Computed values

Within PBE0, carbon incorporated on the oxygen sublattice next to magnesium incorporated on the gallium sublattice in monoclinic Ga2O3 is found to have an E_bind ((C_O-Mg_Ga)[2+] from C_O[3+] + Mg_Ga[-], positive if bound) of 1.13 eV, an E_bind ((C_O-Mg_Ga)[0] from C_O[+] + Mg_Ga[-], positive if bound) of 0.41 eV, an E_bind ((C_O-Mg_Ga)[-] from C_O[0] + Mg_Ga[-], positive if bound) of -1.06 eV and an E_bind ((C_O-Mg_Ga)[2-] from C_O[-] + Mg_Ga[-], positive if bound) of -1.19 eV.

A native yttrium interstitial in S3Y2 (Pnma) (under the most favorable growth conditions for the defect) was studied in r²SCAN with HSE06 band edges (remark: further charges may be stable), where its formation energy at the VBM for charge state +3 equals -0.73 eV, its formation energy at the VBM for charge state +2 equals 0.52 eV, its formation energy at the VBM for charge state +1 equals 1.89 eV and its formation energy at the VBM for charge state 0 equals 3.32 eV.